DFT-r2SCAN gives a (101) slab of intermetallic CaPd4Al (I4/mmm) (remark: perhaps lowered by a distortion) a γ_surf of 1.4 J/m^2.
DFT-r2SCAN gives a (111) slab of zinc scandium selenide (ZnSc2Se4) (Pnma) a γ_surf of 0.6 J/m^2.
DFT-r2SCAN gives a (20-25) slab of intermetallic YZrRe3Os (R3m) a γ_surf of 2.6 J/m^2.
DFT-r2SCAN gives the (10-12) surface of YHfB4 (P6/mmm) a γ_surf of 2.5 J/m^2.
r2SCAN+U predicts that the (11-2) surface of NiMnAl2O6 (P-1) has a γ_surf of 1.6 J/m^2.
DFT-r2SCAN predicts that a (110) slab of tantalum niobium sulfide (TaNb4S4) (Pm) has a γ_surf of 1.2 J/m^2.
DFT-r2SCAN predicts that a (100) slab of intermetallic ScRh2Ga (Fm-3m) has a γ_surf of 2.1 J/m^2.
DFT-r2SCAN predicts that a (110) slab of ordered In0.75Al0.25P (P-43m) has a γ_surf of 0.8 J/m^2.
DFT-r2SCAN predicts that a (11-3) slab of ytterbium titanium oxide (YbTi8O6) (P2/m) has a γ_surf of 1.3 J/m^2.
DFT-r2SCAN gives the (131) surface of Ba6NiBi2 (Amm2) a γ_surf of 0.3 J/m^2.
r2SCAN+rVV10 gives a (210) slab of AlSbO4 (P-42_1m) (remark: may be polar) a γ_surf of 1.9 J/m^2.
DFT-r2SCAN gives a (10-1) slab of strontium zinc tungsten oxide (Sr2ZnWO6) (P2_1/c) (remark: perhaps lowered by a distortion) a γ_surf of 1.1 J/m^2.
r2SCAN+rVV10 gives a (010) slab of lead bromide (PbBr2) (Pca2_1) a γ_surf of 0.3 J/m^2.
DFT-r2SCAN predicts that a (100) slab of lithium copper gallium telluride (Li7CuGa8Te16) (P-4) has a γ_surf of 0.3 J/m^2.
DFT-r2SCAN gives the (10-3) surface of Be2GaSi2N5 (P21) a γ_surf of 2.2 J/m^2.
DFT-r2SCAN gives a (0001) slab of Sc3Hf2B4N3 (P6_3/mmc) a γ_surf of 3.1 J/m^2.
r2SCAN+rVV10 gives a (20-21) slab of terbium yttrium boride (TbYB4) (P6/mmm) a γ_surf of 2.4 J/m^2.
r2SCAN+rVV10 predicts that a (100) slab of Y2C2Te (C2/m) has a γ_surf of 0.9 J/m^2.
DFT-r2SCAN predicts that a (10-11) slab of strontium zinc iridium oxide (Sr7ZnIr16O48) (P31m) has a γ_surf of 0.8 J/m^2.
r2SCAN+rVV10 gives a (001) slab of SrPb4Bi5Cu5O10Se5 (P4/n) a γ_surf of 0.2 J/m^2.
DFT-r2SCAN predicts that a (010) slab of strontium lanthanum iridium oxide (SrLa2IrO6) (P2_1/c) has a γ_surf of 1.1 J/m^2.
DFT-r2SCAN gives a (110) slab of ErPt2 Laves phase a γ_surf of 1.5 J/m^2.
DFT-r2SCAN gives a (210) slab of zirconium titanium silicide (Zr3Ti2Si3) (Pnma) a γ_surf of 2.0 J/m^2.
DFT-r2SCAN predicts that the (22-3) surface of PdHf7O16 (C2/c) (remark: perhaps lowered by a distortion) has a γ_surf of 1.5 J/m^2.